According to DFT-HSE06, Sn2OF2 in C2/m, No. 12 ((100) in-plane biaxial strain of +0.8%) (remark: doubtful: the cell may not be fully relaxed) has a computed smallest direct gap of 3.492 eV.
According to DFT-r2SCAN, α-Li3N (uniaxial strain ε = -1% along [0001]) has a computed smallest direct gap of 1.682 eV.
At the DFT-PBEsol level, AlIn5N6 in P31m, No. 157 shows a computed smallest direct gap of 0.253 eV.
At the HSE06@PBE level, SnSSe in P-3m1, No. 164 ((0001) in-plane biaxial strain of +1%) shows a computed smallest direct gap of 1.695 eV.